With DFT-r2SCAN, we obtain for Sr4(CN2)N2 (space group Pnma) an E above hull of 0.0 meV atom⁻¹, an E_coh of 4.61 eV per atom and a mass density of 4.12 g/cm^3.

With DFT-r2SCAN, we obtain for YMgGaS4 (space group Imma) an average on-site force constant of Y of 157 N/m, an average on-site force constant of Mg of 72 N/m, an average on-site force constant of Ga of 145 N/m and an average on-site force constant of S of 118 N/m.

Calculations on Ba3RuO7 (space group P4/mbm) with DFT-r2SCAN (remark: has imaginary modes; may be too low, without LO-TO splitting) yield a highest phonon frequency ω_max of 735 cm-1.

With DFT-r2SCAN, we obtain for chalcopyrite AGS (at 300 K) a frequency below which phonons contribute 50% of κ_L in 100 nm grains of 42 cm-1 and a frequency below which phonons contribute 90% of κ_L in 100 nm grains of 127 cm-1.

Calculations on conduction-band electrons in Sr2(O2)F2 (space group C2/m) with r2SCAN + spin-orbit coupling yield a thermopower at 300 K for a doping level of 1e+18 cm⁻³ of -625 uV/K, a thermopower at 300 K for a doping level of 1e+19 cm⁻³ of -428 uV/K, a thermopower at 300 K for a doping level of 1e+20 cm⁻³ of -238 uV/K and a thermopower at 300 K for a doping level of 1e+21 cm⁻³ of -94 uV/K.

Calculations on KNaGeO3 (space group Pna2_1) with DFT-r2SCAN yield an elastic tensor component C44 of 30.2 GPa, an elastic tensor component C55 of 41.8 GPa and an elastic tensor component C66 of 16.9 GPa.

With r2SCAN + spin-orbit coupling, we obtain for holes in BaCa4Te5 (space group C2/m) a thermopower at 600 K for a doping level of 1e+18 cm⁻³ of 549 uV/K, a thermopower at 600 K for a doping level of 1e+19 cm⁻³ of 352 uV/K, a thermopower at 600 K for a doping level of 1e+20 cm⁻³ of 169 uV/K and a thermopower at 600 K for a doping level of 1e+21 cm⁻³ of 46 uV/K.

Calculations on Ba2Ge5Si3O18 (space group P-6) with DFT-r2SCAN yield a Raman shift of the strongest line of 535 cm-1, a percent area of the most intense Raman band of 25, a scattering efficiency per unit path length and solid angle of the strongest Raman peak of 47 ×10⁻⁹ per cm per sr, a combined scattering efficiency of all Raman-active modes of 180 ×10⁻⁹ per cm per sr and a Tr(ε_∞)/3 of 2.94.

Calculations on BaAg2ZnF8 (space group P-1) (at 300 K) with DFT-r2SCAN yield a phonon thermal conductivity in the a direction inside one 100 nm grain of 1.5 W/mK, a lattice contribution to the thermal conductivity along b within one grain of size 100 nm of 1.8 W/mK and a lattice thermal conductivity along the c axis within a single 100 nm grain of 1.3 W/mK.

Calculations on conduction-band electrons in Ca3GaAs3 (space group Pnma) with HSE06 + spin-orbit coupling yield a thermopower at 600 K for a doping level of 1e+18 cm⁻³ of -544 uV/K, a thermopower at 600 K for a doping level of 1e+19 cm⁻³ of -347 uV/K, a thermopower at 600 K for a doping level of 1e+20 cm⁻³ of -157 uV/K and a thermopower at 600 K for a doping level of 1e+21 cm⁻³ of -32 uV/K.

With DFT-r2SCAN, we obtain for Ir3Si (space group I4/mcm) a highest phonon frequency ω_max of 455 cm-1, a phonon band center of 186 cm-1, a Debye temperature θ_D from the average phonon frequency of 358 K, a largest frequency gap in the phonon band structure of 83 cm-1, a vibrational zero-point energy of 34.7 meV atom⁻¹ and a heat capacity per unit mass at constant volume and 298 K of 0.152 J g⁻¹ K⁻¹.

Calculations on Ag3NbSe2S2 (space group Cmm2) with r2SCAN+rVV10 and r2SCAN (remark: signs depend on the cell's orientation) yield a piezo coefficient d15 of 7.1 pC/N, a piezo coefficient d24 of -8.5 pC/N, a piezo coefficient d31 of 3.2 pC/N, a piezo coefficient d32 of -3.3 pC/N and a piezo coefficient d33 of 0.0 pC/N.

With DFT-r2SCAN, we obtain for Bi4MgO8 (space group P-1) an average longitudinal optical (LO) phonon energy of 47 meV.

Calculations on Ba3Zr2MoO9 (space group C2/m) with r2SCAN+U yield an RMS atomic displacement (Ba, a axis, 298 K) of 0.081 Å, a square root of the b-axis mean-square displacement of Ba at 298 K of 0.081 Å, a u_rms,∥c(Ba, 298 K) of 0.081 Å, an RMS atomic displacement (Zr, a axis, 298 K) of 0.054 Å, a square root of the b-axis mean-square displacement of Zr at 298 K of 0.055 Å and a u_rms,∥c(Zr, 298 K) of 0.055 Å.

Calculations on holes in the valence band of Cs2SiSe4 (space group C2/m) with r2SCAN + spin-orbit coupling yield a thermopower at 900 K for a doping level of 1e+18 cm⁻³ of 710 uV/K, a thermopower at 900 K for a doping level of 1e+19 cm⁻³ of 512 uV/K, a thermopower at 900 K for a doping level of 1e+20 cm⁻³ of 314 uV/K and a thermopower at 900 K for a doping level of 1e+21 cm⁻³ of 121 uV/K.

Calculations on HgZnSe2 (space group Pmn2_1) with r2SCAN and r2SCAN+rVV10 yield an optical dielectric constant of 8.72, an ε_0 − ε_∞ of 6.18, a n of 2.95, a birefringence Δn of 0.166, a reflectance R (hν < E_g) of 0.244 and an electronic polarisability of 17.5 Å³ per formula unit.

With DFT-HSE06, we obtain for Ni4Ta2O9 (space group P-3c1) an optical dielectric constant of 4.55, a n of 2.13, a birefringence Δn of 0.040, a reflectance R (hν < E_g) of 0.131 and an electronic polarisability of 20.6 Å³ per formula unit.

Calculations on SrBi2O4 (space group R-3m) with r2SCAN+rVV10 and r2SCAN yield an average longitudinal optical (LO) phonon energy of 51 meV.

With r2SCAN + spin-orbit coupling, we obtain for holes in the valence band of tetragonal β-bismuth trioxide (remark: The holes are so heavy that they may hop rather than move in bands, which the calculation assumes) a thermopower at 300 K for a doping level of 1e+18 cm⁻³ of 743 uV/K, a thermopower at 300 K for a doping level of 1e+19 cm⁻³ of 545 uV/K, a thermopower at 300 K for a doping level of 1e+20 cm⁻³ of 349 uV/K and a thermopower at 300 K for a doping level of 1e+21 cm⁻³ of 169 uV/K.

Calculations on Ag2CdSnTe2Se2 (space group Fmm2) with r2SCAN + spin-orbit coupling (remark: The undoped crystal's own electrons and holes change the coefficient by 10 μV/K or more up to 10¹⁹ per cm³ at 300 K, up to 10²⁰ at 600 K and up to 10²⁰ at 900 K, and the second set's often at heavier doping and lower temperature too. Those values, of which some even have their sign reversed, hang on the gap, and on giving electrons and holes the same relaxation time. r2SCAN usually makes a gap too narrow. HSE06 gives these bands a gap of 0.35 eV) yield a 300 K intrinsic carrier concentration of 1.1e+18 per cm³, a 600 K intrinsic carrier concentration of 5.9e+18 per cm³ and a 900 K intrinsic carrier concentration of 1.9e+19 per cm³.

Calculations on SrGa2Se4 (space group Cccm) with r2SCAN+rVV10 yield an E_form of -1.23 eV per atom.

Calculations on MgPtF6 (space group R-3) (at 300 K) with DFT-r2SCAN yield a 50% thermal conductivity accumulation frequency of 59 cm-1 and a 90% thermal conductivity accumulation frequency of 195 cm-1.

With DFT-r2SCAN, we obtain for CaAgBiF6 (space group P4_2nm) a Tr(ε_∞)/3 of 2.53.

With r2SCAN + spin-orbit coupling, we obtain for 2H-tin(IV) sulfide a thermoelectric power of the undoped crystal at 900 K of -506 uV/K.